DFT (r2SCAN) run on EuDyAgS3 (C2/m) finished: energy of formation = -1.87 eV/atom
r2SCAN+rVV10 run on Sr2HgSbAs (Cmc21) finished: energy of formation = -1.02 eV/atom
r2SCAN+rVV10 run on Rb3I2Cl (P-3m1) finished: energy of formation = -1.89 eV/atom
r2SCAN+U run on Li2CuRhO4 (P2/m) finished: energy of formation = -1.42 eV/atom
r2SCAN+rVV10 run on YCuTe2 (Pnma) finished: energy of formation = -1.04 eV/atom
DFT (r2SCAN) run on Gd2Ti3Ge4 (Pnma) finished: energy of formation = -0.85 eV/atom
DFT (r2SCAN) run on CrMnInC (P-3m1) finished: energy of formation = -0.04 eV/atom
DFT (r2SCAN) run on YWB4 (Pbam) finished: energy of formation = -0.64 eV/atom
DFT (r2SCAN) run on TlCuIO6 (P312) finished: energy of formation = -0.51 eV/atom
DFT (r2SCAN) run on La2Ir2Si (C2/c) finished: energy of formation = -0.92 eV/atom
r2SCAN+rVV10 run on Tl2PdBr2Cl2 (Cmmm) finished: energy of formation = -0.87 eV/atom
DFT (r2SCAN) run on Mg5Pd2Sn4 (Pbam) finished: energy of formation = -0.34 eV/atom
DFT (r2SCAN) run on CaTaIr (P4/nmm) finished: energy of formation = -0.50 eV/atom
DFT (r2SCAN) run on strontium aluminate (Ama2) finished: energy of formation = -3.31 eV/atom; vs measured: SrAl2O4 (P21): formation enthalpy -2338.9 kJ/mol (298 K)
r2SCAN+U run on ZrGeMoO6 (P42nm) finished: energy of formation = -2.52 eV/atom
DFT (r2SCAN) run on Cs2CdP2O7 (Pnma) finished: energy of formation = -2.33 eV/atom
DFT (r2SCAN) run on Ag3SnSe3 (R-3) finished: energy of formation = -0.18 eV/atom
DFT (r2SCAN) run on Ba8SrMg4H (I4/m) finished: energy of formation = -0.07 eV/atom
DFT (r2SCAN) run on RuRh5 (P4/mmm) finished: energy of formation = 0.01 eV/atom
DFT (r2SCAN) run on PdPt14Ga (Amm2) finished: energy of formation = -0.09 eV/atom
DFT (r2SCAN) run on Sr2Pt4GaSb3 (P-4m2) finished: energy of formation = -0.88 eV/atom
DFT (r2SCAN) run on NbFeGe (Amm2) finished: energy of formation = -0.35 eV/atom
r2SCAN+U run on manganese(II) arsenate (P21/c) finished: energy of formation = -1.81 eV/atom; vs measured: Mn3(AsO4)2 (phase not stated): formation enthalpy -2366.3 kJ/mol (single crystal, 298.15 K)
r2SCAN+U run on NaAg2CeBr6 (R3) finished: energy of formation = -1.42 eV/atom
DFT (r2SCAN) run on YNi2Zn3 (P6/mmm) finished: energy of formation = -0.41 eV/atom
DFT (r2SCAN) run on AlRhNpO6 (P42nm) finished: energy of formation = -2.49 eV/atom
DFT (r2SCAN) run on CaGa2As2 (P2/m) finished: energy of formation = -0.77 eV/atom
r2SCAN+rVV10 run on Ti4OTe9I4 (C2/c) finished: energy of formation = -0.89 eV/atom
DFT (r2SCAN) run on HfZr2FeCu2Al3 (Amm2) finished: energy of formation = -0.40 eV/atom
r2SCAN+rVV10 run on FrAgPuS3 (Cmcm) finished: energy of formation = -1.42 eV/atom
r2SCAN+rVV10 run on C15H9NO6 (P21/m) finished: energy of formation = -0.17 eV/atom
DFT (r2SCAN) run on GeV2S4 (C2/m) finished: energy of formation = -0.89 eV/atom